Calculated properties

| formula | symmetry | system | theory | remark | result |
|---|---|---|---|---|---|
| trigonal Ge2C | P3m1, #156 | - | rSCAN | - | near-Fermi-level density of states (DOS, window half-width ≈ 0.2 eV) 0.139 states/eV per atom |
| WC-type MoN | - | +2.4% (0001) biaxial strain | DFT-LDA | - | near-Fermi-level density of states (DOS, window half-width ≈ 0.2 eV) 0.543 states/eV per atom; mean Fermi speed 6.151 10⁵ m/s; total energy per atom referenced to zero strain 23.70 meV/atom; average in-plane stress (tensile positive) 16.03 GPa |
| tetragonal Si3C | P-4m2, #115 | under biaxial strain of +3.6% in the (001) plane, other dimensions fixed | r2SCAN+D3(BJ) | - | near-Fermi-level density of states (DOS, window half-width ≈ 0.2 eV) 0.051 states/eV per atom |
| trigonal WMoN2 | P-3m1, #164 | - | PW91 | - | near-Fermi-level density of states (DOS, window half-width ≈ 0.2 eV) 0.437 states/eV per atom; mean Fermi speed 7.353 10⁵ m/s |
| orthorhombic FeCoNi2B4 | Pmm2, #25 | - | GGA-PBE | - | near-Fermi-level density of states (DOS, window half-width ≈ 0.2 eV) 0.450 states/eV per atom; DOS spin polarization near EF 3.05 %; maximum site-projected spin moment 1.225 Bohr magnetons |
| rhombohedral VNbSiN | R3m, #160 | P = 6 GPa | DFT-LDA | - | near-Fermi-level density of states (DOS, window half-width ≈ 0.2 eV) 0.970 states/eV per atom; mean Fermi speed 2.947 10⁵ m/s |
| trigonal SrAl2Si2 | P-3m1, #164 | +2% [0001] uniaxial strain, lateral dimensions fixed | PW91 | - | near-Fermi-level density of states (DOS, window half-width ≈ 0.2 eV) 0.122 states/eV per atom |
| Ru2AuGa | P4/mmm | - | revPBE | - | near-Fermi-level density of states (DOS, window half-width ≈ 0.2 eV) 1.312 states/eV per atom; mean Fermi speed 3.083 10⁵ m/s |
| Ga3Al2P3Sb2 | R3m | on the lattice of Ga3Al2As3Sb2 | GGA-PBE | doubtful | near-Fermi-level density of states (DOS, window half-width ≈ 0.2 eV) 0.034 states/eV per atom |
| hexagonal NbMoSe2Te2 | P-6m2, #187 | - | optB88-vdW | - | near-Fermi-level density of states (DOS, window half-width ≈ 0.2 eV) 0.656 states/eV per atom |
| WCoSi | P3112 | - | BLYP | - | near-Fermi-level density of states (DOS, window half-width ≈ 0.2 eV) 0.841 states/eV per atom |
| rhombohedral Si5C3Ge2 | R3m, #160 | -1% (0001) biaxial strain | DFT-LDA | - | near-Fermi-level density of states (DOS, window half-width ≈ 0.2 eV) 0.236 states/eV per atom |
| Ni3S2 | R32 | -0.8% uniaxial strain along [11-20] | WC | - | near-Fermi-level density of states (DOS, window half-width ≈ 0.2 eV) 0.381 states/eV per atom; total energy per atom referenced to zero strain 0.407 meV/atom; tension-positive uniaxial stress -1.325 GPa |
| In2Sb2SeTe5 | Pm | - | DFT-LDA | doubtful | near-Fermi-level density of states (DOS, window half-width ≈ 0.2 eV) 0.151 states/eV per atom |
| monoclinic RuIr4Co3 | P2, #3 | +2.25% [001]/[010] shear strain | GGA-PBE | - | near-Fermi-level density of states (DOS, window half-width ≈ 0.2 eV) 1.374 states/eV per atom; DOS spin polarization near EF -1.18 %; maximum site-projected spin moment 1.452 Bohr magnetons |
| tetragonal MnFe | P4/nmm, #129 | +0.75% (001) biaxial strain | DFT-LDA | - | near-Fermi-level density of states (DOS, window half-width ≈ 0.2 eV) 1.479 states/eV per atom; mean Fermi speed 1.827 10⁵ m/s; DOS spin polarization near EF 44.38 %; maximum site-projected spin moment 2.062 Bohr magnetons |
| tetragonal Cs2AuPBr6 | P4/mmm, #123 | - | r2SCAN+D3(BJ) | doubtful: the k-mesh, or the interpolation on it, may be too coarse | near-Fermi-level density of states (DOS, window half-width ≈ 0.2 eV) 0.130 states/eV per atom |
| fluorite-type PtAl2 | Fm-3m | - | GGA-PBE | - | near-Fermi-level density of states (DOS, window half-width ≈ 0.2 eV) 0.393 states/eV per atom; mean Fermi speed 9.914 10⁵ m/s |
| trigonal Ag3In | P-3m1, #164 | -2.4% (0001) biaxial strain | r²SCAN | doubtful | near-Fermi-level density of states (DOS, window half-width ≈ 0.2 eV) 0.240 states/eV per atom; mean Fermi speed 12.93 10⁵ m/s |
| orthorhombic Sr3Ca3Au2ZnHg | Amm2, #38 | -1.2% (001) biaxial strain | DFT-LDA | doubtful | near-Fermi-level density of states (DOS, window half-width ≈ 0.2 eV) 0.553 states/eV per atom |
| NiHI | P63/mmc | +1.5% uniaxial strain along [0001], other dimensions held | GGA-PBE | doubtful | near-Fermi-level density of states (DOS, window half-width ≈ 0.2 eV) 0.489 states/eV per atom |
| cubic PdSi | P213, #198 | - | GGA-PBE | - | near-Fermi-level density of states (DOS, window half-width ≈ 0.2 eV) 0.313 states/eV per atom |
| rhombohedral BaAg2Ga | R-3m, #166 | - | PBE+D4 | - | near-Fermi-level density of states (DOS, window half-width ≈ 0.2 eV) 0.558 states/eV per atom |
| orthorhombic BaPb | Cmcm, #63 | - | rSCAN | - | near-Fermi-level density of states (DOS, window half-width ≈ 0.2 eV) 0.356 states/eV per atom |